At the DD-r2SCAN level, Sc on Hf's site next to interstitial Cu in monoclinic HfO2 (P21/c) (net spin 1 μB at charge +1 and 0 μB at charge 0) (remark: the host also self-traps holes; such values missed their lab check) shows a vertical photoluminescence energy for hole capture at charge 0 of 1.71 eV and a vertical photoionization energy for hole emission from charge state +1 of 4.87 eV.
At the DD-r2SCAN level, As on Si's site next to a vacancy of Si in 4H-SiC (P63mc) (on the hexagonal site of Si and the quasi-cubic site of Si, net spin 1 μB at charge -2 and 0 μB at charge -3, in a metastable form at charge -2) (remark: such values missed their lab check) shows a vertical luminescence energy for conduction-band electron capture, initial defect charge -2 of 0.17 eV, a vertical optical transition energy for electron ionization at q = -3 of 1.00 eV, a vertical photoluminescence energy for hole capture at charge -3 of 2.50 eV and a vertical photoionization energy for hole emission from charge state -2 of 3.33 eV.